Computed values

According to r2SCAN+rVV10, a vacuum-separated Hf₀.₅Zr₀.₅O₂ (011) slab containing 12 cation planes and constructed from the non-centrosymmetric orthorhombic structure (space group Pca2_1) (polar axis along c, alternating Hf and Zr planes, clean surfaces labeled by the as-cut polarization) (remark: not checked against measurements; the film left that phase as it relaxed, and what it became depends on the search) has a mean bond length in cation layer 7 (counted from the polarization's positive face) of 2.123 Å, a mean bond length in cation layer 8 (counted from the polarization's positive face) of 2.120 Å, a mean bond length in cation layer 9 (counted from the polarization's positive face) of 2.126 Å, a mean bond length in cation layer 10 (counted from the polarization's positive face) of 2.115 Å, a mean bond length in cation layer 11 (counted from the polarization's positive face) of 2.136 Å and a mean bond length in cation layer 12 (counted from the polarization's positive face) of 2.110 Å.
According to r2SCAN+rVV10, a vacuum-separated HfO₂ (101) slab containing 8 cation planes and constructed from the non-centrosymmetric orthorhombic structure (space group Pca2_1) (c-axis polarization, per 36 Å² cell: 2 extra F⁻ on the positive side, 2 F in place of O on the negative side) (remark: not checked against measurements; it may have no barrier to the lower form; only metastable) has a mean bond length in cation layer 7 (counted from the polarization's positive face) of 2.113 Å and a mean bond length in cation layer 8 (counted from the polarization's positive face) of 2.007 Å.